## VTi2WC4 (space group R3m, #160)
DFT-PBEsol results
ΔH_f: -0.60 eV atom⁻¹

## VAl2O5 (space group Cmcm, #63)
DFT-r2SCAN results
maximum local spin moment: 0.844 μB

## GaInAg2Te4 (space group I-42m, #121)
DFT-HSE06 results
volume: 32.5 Å³ per atom

## Ag2Pt (space group P-3m1, #164)
DFT-PBEsol results
electronic density of states near the Fermi level (within about 0.2 eV): 0.353 states/eV per atom
Fermi-surface average of v_F: 8.934 10⁵ m/s